## RuSi (space group Pm-3m, No. 221), scandium diffusion via vacancies, on Ru's site, paired with a vacancy of Ru
optB86b-vdW on r2SCAN geometries results
remark: the same calculation in r2SCAN missed its lab check; may not be converged with the cell's size; an upper bound
Q at fixed vacancy concentration: 3.09 eV

## RhAl (space group Pm-3m, No. 221), potassium diffusion via vacancies, on Rh's site, paired with a vacancy of Rh
DFT (r2SCAN) results
remark: this method missed its lab check; may not be converged with the cell's size; an upper bound
Q at fixed vacancy concentration: 3.09 eV

## TiSi2 (space group Cmcm, No. 63), potassium diffusion via vacancies, on Si's site, paired with a vacancy of Si, axes a < c < b
DFT (r2SCAN) results
remark: this method missed its lab check
Q at fixed vacancy concentration: 0.39 eV